Computed values

Crystal & Space group & Functional & E$_{f}$ [eV/atom] \\
\hline
WS$_{3}$ & P4/ncc & GGA-PBEsol & -0.35 \\